DFT results

Q: What does PBE give for rhombohedral Si$_{5}$P$_{6}$O$_{25}$ in R$\bar{3}$ ((0001)-plane biaxial strain: +3.6%)?
A: The strain normal to the (0001) plane is -2.512 %.